Simulation summary

We ran r2SCAN on V5Cu4 [I4/mmm] and found that its maximum atomic magnetic moment μ_max is 1.44 Bohr magnetons, its magnetic polarization J is 0.00 T, its modulus of the electron spin polarization P(E_F) is 0.00 % and its min(E_non-FM) − E_FM is -52.1 meV per magnetic atom. We ran r2SCAN+rVV10 on trigonal Zr₁₅Cs₄C₁₂O₆ [P3̄] and found that its density ρ is 4.04 g/cm^3, its energy relative to competing phases is 36 meV per atom, its cohesive energy E_c is 7.04 eV per atom and its density of states at the Fermi energy is 0.16 per eV per atom. We ran HSE06 on orthorhombic V₃SrO₉ [C222₁] and found that its calculated VBM–CBM gap is 1.6 eV. We ran r2SCAN on K4Mo2O6S2·3H2O [C2/c] and found that its density ρ is 2.48 g/cm^3, its energy relative to competing phases is -1 meV per atom and its cohesive energy E_c is 4.24 eV per atom. When monoclinic Cs₂TeBrClF₄ [C2/c] is calculated with r2SCAN, the average volume per atom is 28 Å³/atom. We ran r2SCAN on rhombohedral Ni₁₅La₄Br [R3̄m] (remark: the magnetic order is undecided) and found that its magnetization M is 0.0 μ_B/atom. We ran r2SCAN on a (3 1 1̄) slab of monoclinic CdCa₃O₄ [C2/m] and found that its specific surface energy is 0.8 J m⁻². When orthorhombic VHgNaO₄ [Imma] is calculated with r2SCAN+U, the modulus of rigidity is 31 GPa and the Young modulus is 80 GPa. When Cs2Ba5Nb6O21 [R-3m] is calculated with r2SCAN, the magnetization M is 0.0 μ_B/atom. When Ag5InGa24Se40 [P1] is calculated with derived from HSE06, and from the study of doping limits (r2SCAN+rVV10, against HSE06's band edges), the separation of the n-type and p-type Fermi-level pinning energies is 0.59 eV. When triclinic GaCo₄Fe₇ [P1̄] is calculated with r2SCAN, the compression modulus is 183 GPa. We ran r2SCAN+rVV10 on tetragonal ZnHg₂GeTe₄ [I4̄2m] and found that its E_f is -0.1 eV per atom. We ran r2SCAN on a (2 1 1) slab of cubic ordered Ta₁.₅Nb₀.₅Ni [Fd3̄m] (no spin) and found that its specific surface energy is 2.5 J m⁻². We ran r2SCAN on rock-salt LaO [Fm-3m] and found that its density ρ is 7.55 g/cm^3, its energy relative to competing phases is 15 meV per atom, its cohesive energy E_c is 6.44 eV per atom and its density of states at the Fermi energy is 0.52 per eV per atom. We ran r2SCAN on a (1 1 1̄) slab of monoclinic NbHfO₃N [P2₁] and found that its specific surface energy is 1.4 J m⁻². We ran r2SCAN+rVV10 on orthorhombic SnCaRb₂O₄ [Pbcm] and found that its magnetization M is 0.0 μ_B/atom. We ran r2SCAN+rVV10 on the (104) surface of CsSnTe2 [P4/nmm] (remark: perhaps lowered by a distortion) and found that its specific surface energy is 0.2 J m⁻². When a (0 0 1) slab of tetragonal Al₂Be₂CsSbTe₄ [P4̄2₁m] is calculated with HSE06, as a correction to r2SCAN+rVV10, the E_vac − E_VBM (HSE06) is 1.32 eV and the EA (HSE06, most stable surface) is -0.62 eV. When monoclinic PtPdSi₂ [P2₁/m] is calculated with r2SCAN, the E_f is -0.6 eV per atom. We ran r2SCAN on a (1 0 0) slab of tetragonal Ti₂CO [I4₁/amd] (remark: on (100), N next to Ti, H to C and Ti) and found that its ΔE‡_diss(NH₃*, r²SCAN) is 0.99 eV, its dissociative adsorption barrier of gas-phase NH₃ (r2SCAN) is 0.12 eV and its NH₃ dissociation TS energy (r2SCAN) is 0.12 eV. We ran G0W0 from r2SCAN on rhombohedral Sr₇Na₂O₈ [R3̄m] and found that its calculated G₀W₀ gap is 5.83 eV. When monoclinic ordered Ba₀.₂₅Sr₀.₇₅BeF₄ [Pm] is calculated with r2SCAN, the E_f is -3.9 eV per atom. When tetragonal Pt₅Ni₂₁Hf₅Te₁₀ [I4] is calculated with r2SCAN, the average volume per atom is 18 Å³/atom. We ran r2SCAN on pucherite (bismuth orthovanadate) and found that its density ρ is 6.74 g/cm^3, its energy relative to competing phases is 8 meV per atom and its cohesive energy E_c is 5.16 eV per atom. Experiment gives it a density of 6.63 g/cm³ (pucherite, calculated from unit cell, X-ray). When tetragonal MgPb₂CaTe₂O₁₂ [I4₁md] is calculated with r2SCAN+rVV10, the density ρ is 6.80 g/cm^3, the energy relative to competing phases is 40 meV per atom and the cohesive energy E_c is 4.35 eV per atom. When CdSeS [P213] is calculated with DD-r2SCANH with spin-orbit coupling, the difference between the lowest direct and fundamental band gaps (E_dir − E_g) in DD-r2SCANH is 0.24 eV. When monoclinic Mn₂ZrF₈·6H₂O [C2/c] is calculated with r2SCAN+U+rVV10, the E_f is -2.0 eV per atom. We ran HSE06 on triclinic Zn₂HgLiBS₅ [P1] and found that its calculated VBM–CBM gap is 3.2 eV. When Yb4Mg2Sb2S3 [P-3m1] is calculated with HSE06, the calculated VBM–CBM gap is 0.7 eV. We ran r2SCAN+rVV10 on monoclinic CuBF₆ [C2/m] and found that its density ρ is 3.47 g/cm^3, its energy relative to competing phases is 25 meV per atom and its cohesive energy E_c is 4.30 eV per atom. We ran r2SCAN+rVV10 on rhombohedral ZnIrSr₂ [R3m] and found that its compression modulus is 28 GPa. We ran r2SCAN on Ru5Si3 [Pbam] and found that its average volume per atom is 13 Å³/atom.